{"compound": "[SiO2(C2H3O2)(OH)]²⁻ in aqueous solution", "system": "tetrahedral, singlet, ligand bound by 1 carboxyl O; ligand, in any protonation state: acetate", "method": "ωB97M-V/SMD//B3LYP-D4 with no outer waters", "WBI of the Si–O bond to the ligand's carboxyl group": 0.47, "WBI for the terminal Si–oxo bond": 1.03, "bond order between silicon and coordinated OH⁻ from Wiberg analysis": 0.63}